When interstitial H near the a-HfO2/a-In2O3 interface (2.1 Å into the amorphous HfO2 from interface 1, bonded to 1 O at charge +1, bonded to 2 Hf + 1 In at charge -1) is calculated with DFT-r2SCAN (remark: one site in one model; shallow levels aren't counted), the equilibrium charge state over the entire bandgap of amorphous In2O3 is 1 e.